r2SCAN+rVV10 predicts that the band of the O-H stretch of OH bonded to Hf and Si (one mode per cell) at the reacting site before the step Hf-O-H* + ZnEt2 → Hf-O-ZnEt* + C2H6 (earlier: HfCl4 binds at O-H and loses Cl as HCl, then H2O replaces the grafted group's Cl with OH, releasing HCl (three times)) on low-cristobalite SiO2(101) (single-silanol coverage: 4.9 nm⁻²) (cell covering 1.6 square nanometres) (remark: not checked against measurements) has an infrared intensity I_⊥ (per cell, field perpendicular to the surface plane) of 15 km/mol.
PBEsol predicts that the band of the twist of SiH2 bonded to two Ge (one mode per cell) at the reacting site before the step SiH2* → Si* + H2(g) (bridging the two atoms of one dimer (Ge and Ge)) on otherwise hydrogen-covered silicon(001)-2×1 with a top layer of germanium (cell covering 2.4 square nanometres) (remark: not checked against measurements; rough, from few k-points) has an IR intensity per cell summed over both in-plane directions of 0.0 km/mol.
rev-vdW-DF2 predicts that the band of the bend of CH bonded to two C and Ru (the 6th highest in wavenumber of 7 such; 3 modes per cell) at the reacting site after the step C5H5* → C5H4* + H* (earlier: Cp is adsorbed alone) on Ru(0001) with no preadsorbed species (cell covering 1.0 square nanometres) (remark: not checked against measurements; the product may have lower forms) has an infrared intensity I_⊥ (per cell, field perpendicular to the surface plane) of 22 km/mol.